Calculated properties

Calculations on LaPbAlTiO6 (F-43m, #216) (under uniaxial strain of +2% in the [001] direction) with revPBE yield a computed minimum direct band gap of 2.668 eV. Calculations on NaAgTa2O6 (R3) with GW (G₀W₀@PBE) yield a computed minimum direct band gap of 3.528 eV.